Simulation summary

F on N's site next to F on N's site in wurtzite GaN (P63mc) (charge +1, spin 1/2, about C1 symmetry, nucleus: F with 2 Ga at 1.88 to 2.11 Å, part of the defect, 2.91 Å from the atom with the most spin) was studied in HSE06 (remark: this charge is never the stable one; in a test radical the isotropic part was over 25% off the all-electron value), where its smallest-magnitude ¹⁹F HFC tensor principal component equals 41.4 MHz, its ¹⁹F hyperfine A-tensor eigenvalue with the second-largest absolute value equals 42.9 MHz, its ¹⁹F hyperfine A-tensor eigenvalue with the largest absolute value equals 129 MHz and its core-electron contribution A_1c to the ¹⁹F Fermi contact term equals -14.9 MHz.
Within HSE06, the carbon–fluorine complex (C_Si–F_C) in 4H-silicon carbide (No. 186) (4H polytype, charge 0, spin 1/2, on the hexagonal site of Si and the quasi-cubic site of C, about Cs symmetry, nucleus: F with 1 Si at 1.62 Å, part of the defect, 2.4 Å from the atom with the most spin) (remark: in a test radical the isotropic part was over 25% off the all-electron value) is found to have a smallest-magnitude ¹⁹F HFC tensor principal component of 41.3 MHz, a ¹⁹F hyperfine A-tensor eigenvalue with the second-largest absolute value of 43.0 MHz, a ¹⁹F hyperfine A-tensor eigenvalue with the largest absolute value of 84.2 MHz and a core-electron contribution A_1c to the ¹⁹F Fermi contact term of -7.21 MHz.